First-principles data

compound	space group	case	theory	min[E_CB2(k) − E_CB1(k)] for k near the CBM (HSE06, up to 5 eV) [eV]
tetragonal silver indium sulfide	-	-	HSE	2.25
copper magnesium tin sulfide	I-42m	-	HSE	1.45
AgIn2AsTe2	I-4m2	-	HSE	1.48
CuIn2AsTe2	Cm	carriers: electrons	HSE	1.78